Computed values

| compound | symmetry | method | atomic volume [A^3/atom] |
|---|---|---|---|
| Ca3Mg2Al4Si4P2 | C2/m, No. 12 | revTPSS | 21.2 |